Simulation summary

r²SCAN on HSE06 geometries run on HfZrO4 (HZO) (space group Pc), W–Y complex (W_Hf–Y_Zr), polar orthorhombic phase, Hf and Zr in alternate (001) planes, charge -1, spin 1, about C1 symmetry, nucleus: O with 1 W at 2.10 Å, 2 Zr at 2.15 to 2.30 Å and 1 Hf at 2.22 Å, 2.1 Å from the atom with the most spin (remark: the sign means little, as η is near 1) finished: electric quadrupole interaction constant eQV_zz/h of O-17 = -1.41 MHz
DD-PBE0 on HSE06 geometries run on InGaZnO4 (IGZO) (space group P2/m), N–W complex (N_O–W_In), Ga and Zn ordered in rows, charge +1, spin 1/2, on the In site with 6 O at a mean 2.19 Å and the O site with 1 Ga and 3 In at a mean 2.15 Å, about Cs symmetry, nucleus: O with 1 W at 2.02 Å, 1 Zn at 2.04 Å and 2 In at 2.22 to 2.23 Å, 2.02 Å from the atom with the most spin, mean of 2 alike (remark: sensitive to the k-mesh; the sign means little, as η is near 1) finished: electric quadrupole interaction constant eQV_zz/h of O-17 = -1.19 MHz
DFT-HSE06 run on corundum (alumina), C–Mg complex (C_Al–Mg_Al), charge +2, spin 1, about C1 symmetry, nucleus: O with 4 Al at 1.86 to 2.03 Å, 2.5 Å from the atom with the most spin (remark: the sign means little, as η is near 1) finished: electric quadrupole interaction constant eQV_zz/h of O-17 = 0.93 MHz, electric field gradient asymmetry parameter = 0.91
r²SCAN on HSE06 geometries run on monoclinic HfO2 (space group P21/c), W on Hf's site next to interstitial H, charge +1, spin 1, about C1 symmetry, nucleus: O with 1 H at 0.98 Å, 1 W at 2.15 Å and 2 Hf at 2.20 to 2.25 Å, 2.15 Å from the atom with the most spin finished: electric quadrupole interaction constant eQV_zz/h of O-17 = -6.06 MHz, atomic spin population (Voronoi partitioning) = 0.043 electrons
r²SCAN on HSE06 geometries run on β-Ga2O3 (space group C2/m), Hf on Ga's site next to Li on Ga's site, charge +1, spin 1, on the Ga site with 4 O at a mean 1.84 Å and the Ga site with 6 O at a mean 2.00 Å, about C1 symmetry, nucleus: O with 3 Ga at 1.86 to 2.00 Å, 4.95 Å from the atom with the most spin finished: electric quadrupole interaction constant eQV_zz/h of O-17 = 3.14 MHz, atomic spin population (Voronoi partitioning) = 0.151 electrons
r²SCAN on HSE06 geometries run on monoclinic zirconia, La–Ti complex (La_Zr–Ti_Zr), charge 0, spin 1/2, about C1 symmetry, nucleus: O with 1 Ti at 1.89 Å, 1 Zr at 2.14 Å, 1 O at 2.16 Å and 1 La at 2.50 Å, 2.16 Å from the atom with the most spin (remark: a lower, rearranged state exists) finished: electric quadrupole interaction constant eQV_zz/h of O-17 = -4.56 MHz, atomic spin population (Voronoi partitioning) = 0.324 electrons